{"compound": "α-Al2O3", "space_group": "R-3c", "system": "La on Al's site next to Y on Al's site, charge -1, spin 1/2, about C1 symmetry, nucleus: Al with 6 O at 1.83 to 2.01 Å, 2.98 Å from the atom with the most spin", "method": "DD-PBE0 on HSE06 geometries", "remark": "the isotropic part lacks core polarization", "isotropic ²⁷Al hyperfine coupling a [MHz]": 16.2, "axial ²⁷Al hyperfine coupling b (A∥ = a + 2b) [MHz]": 0.41}